Calculated properties

[HSE] Co2Pd3Ni4 intermetallic in C2/m, monoclinic, (001) face, 11.0 Å thin film: net spin moment = 0.97 μB per atom
[PET-OMat-S (machine-learned potential)] MnRhTe (manganese rhodium telluride) in F-43m, cubic: E_f = -0.24 eV/atom
[r²SCAN] Pb2SnSeTe2(11-20) in P3m1, trigonal, 6.7 Å thin film: electron affinity χ = 3.93 eV
[r²SCAN] AuAg4, (110) film, about 9 Å thick ({210} on the underlying cubic axes), with Cu for the outermost Ag: calculated electronic band gap = 0.00 eV
[GGA-PBEsol] ZnCrAlS4 in Imma, Si substituting for Al, 1 in 4: cell spin magnetic moment = 11 μB, largest local magnetic moment (spin contribution) = 2.555 μB
[EAM (force field)] Ta4Pd in P-1: incompressibility = 176 GPa
[HISS] orthorhombic antiperovskite Ba3GeO(001), 7.4 Å thin film: electron affinity χ = 1.47 eV
[GGA-PBEsol] Ga2SSeTe in Cc, monoclinic: orientationally averaged effective hole mass (harmonic average) = 0.457 m_e, Hill shear modulus = 18.65 GPa, E_Hill = 46.01 GPa, VRH Poisson's ratio = 0.233, longitudinal sound speed in the polycrystalline material = 3.340 km s⁻¹